Q: What does HSE06 ΔSCF on r²SCAN geometries give for a defect pair of sulfur at the oxygen position and hydrogen in an interstitial position in β-Ga2O3 (C2/m) (charge +1, on the O site with 3 Ga at 1.84 to 1.94 Å, atom: Ga with 3 O at 1.81 to 1.86 Å and 1 S at 2.19 Å, 2.2 Å from the defect) (remark: such values missed their lab check, which had only other elements)?
A: The core-level Ga 2p binding-energy shift (relative to the same site in the perfect crystal) is 0.42 eV and the core-level Ga 2p binding-energy shift (relative to the mean over Ga's sites in the perfect crystal) is 0.47 eV.

Q: What does PBE0-D3(BJ)/SMD//B3LYP-D4 give for the aqueous reaction of water with the SiGe model cluster SiH2(OH)-GeH3 that breaks the Si–Ge bond (3 additional explicit water molecules, pure water, associative mechanism) (remark: this method missed its lab check; the change with temperature is unreliable; ωB97M-V's barriers for Ge and SiGe are far above those from measured etch rates)?
A: The log10 of the Eyring rate per bond in s⁻¹ (80 °C, in pure water) is -1.4 and the log10 of the Eyring rate per bond in s⁻¹ (160 °C, in pure water) is -0.3.

Q: What does rev-vdW-DF2//r²SCAN+rVV10 give for the reaction NH2* + H* → NH3(g) (recombinative desorption) at two neighbouring top atoms (Al-NH2 and Ga-H) on H-passivated GaN(0001), except at the reaction site (H coverage of 3/4 monolayer, surface supercell of 1.05 nm²) (remark: r2SCAN+rVV10 missed its lab check on barriers)?
A: The activation barrier is 1.21 eV, the reverse barrier (from the adsorbed products) is 0.45 eV and the overall barrier (largest rise from any state to a later one, desorption included) is 2.74 eV.

Q: What does r²SCAN+rVV10 give for the reaction Ru(EtCp)2 → C14H17Ru* + H* (by C-H scission; Ru(EtCp)2 = bis(ethylcyclopentadienyl)ruthenium) at a full inhibitor layer of acetylacetone (enol) (bound by Hacac → C5H7O2* + ½ H2; 3.3 per nm²), less one molecule per cell, on bare Mo(110) slab (simulation cell cross-section 1.54 nm²) (remark: not checked against measurements; an unconfirmed saddle)?
A: The transition-state energy (relative to the separated reactants) is 0.78 eV, the activation barrier (from the adsorbed state) is 1.64 eV and the shift of the transition-state energy by the inhibitor (inhibited less uninhibited surface, each at its best site) is 3.87 eV.

Task: estimate the scalar-relativistic CCSD(T) result for an isolated neutral Cu–Zr atom pair (lowest-lying state found, central collision (b = 0), energy in the centre-of-mass frame) (remark: not checked against measurements; less sure, as one determinant describes the pair poorly).
Answer: distance of closest approach (at 1 eV) 1.876 Å, distance of closest approach (at 3 eV) 1.743 Å, distance of closest approach (at 10 eV) 1.516 Å, distance of closest approach (at 30 eV) 1.285 Å and distance of closest approach (at 100 eV) 1.029 Å

Q: What does ωB97X-D3(BJ) give for gaseous InH2(hmds) (name: (bis(trimethylsilyl)amido)dihydridoindium)?
A: The zero-point energy is 6.580 eV.

Task: estimate the PBEsol ΔSCF on r²SCAN geometries result for a defect pair of a missing zirconium atom and hydrogen in an interstitial position in m-ZrO2 (charge -3, atom: O with 1 H at 0.99 Å and 2 Zr at 2.09 to 2.18 Å, 1.0 Å from the defect) (remark: such values missed their lab check).
Answer: core-level O 1s binding-energy shift (relative to the same site in the perfect crystal) 0.51 eV and core-level O 1s binding-energy shift (relative to the mean over O's sites in the perfect crystal) 0.28 eV

Task: estimate the rev-vdW-DF2 result for the surface reaction CH3C(C)CH3(ads) + O(ads) → CH3C(C)CH2(ads) + OH(ads) on W(110) (remark: not checked against measurements).
Answer: reaction energy (each species adsorbed separately) 0.59 eV